formula; space group; functional; result
CuV₅O₁₂; C2/m, #12; r2SCAN+U with independent particles and r2SCAN+U's gap, where absorption reaches 1 per μm; absorption onset (α = 1 μm⁻¹) 0.56 eV
Mg₃CdTe₄; P-43m, #215; an independent-particle absorption spectrum (r2SCAN+rVV10, shifted to HSE06's gap); "absorption onset (α = 1 μm⁻¹) 2.78 eV; independent-particle birefringence Δn in the long-wavelength limit 0.000; spread of the absorption onset energy E_onset between polarisations 0.00 eV; n(0) (IPA) 2.36; IPA optical dielectric constant 5.56; theoretical optical absorption edge minus bandgap 0.03 eV"